Cm4BCl5 (C2/m)
functional: hybrid DFT (HSE06)
theoretical energy band gap: 0.0 eV

tetragonal KNa₂Mg₂H₇ (I4/mmm, tetragonal)
functional: hybrid DFT (HSE06)
theoretical energy band gap: 4.4 eV